DFT results

## Cu3Ir in Pm-3m, #221
DFT-r2SCAN results
remark: doubtful: it includes the strain energy of another functional's geometry
ΔE_mix vs. Fm-3m Ir and Fm-3m Cu: 114.4 meV atom⁻¹

## CuIr3 in Pm-3m
DFT-PBEsol results
ΔE_mix vs. Fm-3m Ir and Fm-3m Cu: 232.7 meV atom⁻¹
Poisson's ratio (Voigt–Reuss–Hill average): 0.325
speed of sound (longitudinal, polycrystalline): 5.012 km s⁻¹
S-wave velocity of the polycrystalline material: 2.552 km s⁻¹
Debye characteristic temperature from elastic data: 356.7 K